DFT results

Calculations on the etch step (*O)2SiF2 + Cl2(g) → (*O)SiClF2 + *OCl (Cl2 breaking the Si-O back bond; once the site has reacted with 1 HF) on (101) face of low cristobalite (SiO$_{2}$) bearing 4.9 F atoms per nm² (1.63 nm² supercell) with r2SCAN+rVV10 (remark: not checked against measurements) yield a ΔE$_{ads}$ prior to reaction (< 0 when bound) of -0.28 eV, an energy of the product state with respect to the non-interacting reactants of 0.99 eV and an energy change on forming the product from the separated reactants at the most favourable site identified of 0.94 eV.